compound & symmetry & theory & result \\
\hline
triclinic Zr₂Hf₄Mg₃N₃ & P-1 & r2SCAN & average DOS within approximately ±0.4 eV of the Fermi level 0.510 states/eV per atom; max. Γ phonon freq. (computed cell) 520.4 1/cm \\
triclinic Cu₂MgSiS₂TeSe & P1 & r2SCAN & avg. distance from Te to its 4 NNs 2.603 Å \\